formula, space group, case, measured, functional, remark, result
TaLi2SbO6, "R-3, #148", -, -, LDA, -, computed smallest direct gap 2.986 eV
ScSb3Se3Te3, "Cm, #8", -, -, optB88-vdW, -, mean electron mass 0.23 m_e
PdCo3Fe4, "Im-3m, #229", +3% uniaxial strain along [111], -, LDA, -, "density of states within about 0.2 eV of the Fermi level 1.201 states/eV per atom; spin polarisation near the Fermi level -75.16 %; largest spin moment on one atom 2.643 μB; energy relative to the unstrained cell 9.517 meV/atom; uniaxial stress, positive in tension 9.022 GPa"
Ni2GeSi, Pmc21, -, -, PBEsol, -, volume 12.5 Å³/atom
NiMg2, "I4/mcm, #140", at 20 GPa, -, PBEsol, doubtful: it includes the strain energy of another functional's geometry, enthalpy relative to the P6222 structure 8.17 meV/atom
cinnabar HgTe, -, "+2.25% biaxial strain in the (0001) plane, other dimensions held", -, PBEsol, -, mean distance to the nearest neighbour 2.736 Å; shortest distance from Te to its first shell of neighbours 2.736 Å; longest distance from Te to its first shell of neighbours 2.736 Å
Pb3CdCs4Br12, "Im-3m, #229", -, -, MACE-MPA-0 (machine-learned potential), -, energy of formation -1.44 eV/atom
ZnSe, -, "-2.25% biaxial strain in the (110) plane, other dimensions held", "unstrained ZnSe (F-43m): refractive index = 2.61 (at 600 nm); unstrained ZnSe (zinc blende, F-43m): electronic permittivity = 5.75", PBEsol, -, lowest optical phonon at the zone centre (negative if imaginary) 224.9 cm⁻¹; mean electronic relative permittivity 7.321; long-wavelength refractive index (mean over directions) 2.706
CuO, P63mc, -, -, LDA, -, density of states within about 0.2 eV of the Fermi level 1.042 states/eV per atom; mean Fermi velocity 2.429 10⁵ m/s; energy relative to the I4/mmm structure 50.00 meV/atom
CdHgZnTe3, P3m1, -, -, PBE, -, lattice constant a 4.587 Å; lattice constant c 11.26 Å; density 6.163 g/cm³; mean distance to the nearest neighbour 2.774 Å; shortest distance from Te to its first shell of neighbours 2.675 Å; longest distance from Te to its first shell of neighbours 2.866 Å
Ge2SSe, -, atomically thin sheet, -, MACE-MPA-0 (machine-learned potential), doubtful: it relaxed to a cell whose proportions differ from the given one's by over 8%, mean in-plane Young's modulus of the sheet 23.15 N/m
NiPtTi2Si4, "Pm, #6", "+1% biaxial strain in the (001) plane, other dimensions held", -, LDA, -, "density of states within about 0.2 eV of the Fermi level 0.331 states/eV per atom; energy relative to the unstrained cell 2.904 meV/atom; mean in-plane stress, positive in tension 3.377 GPa"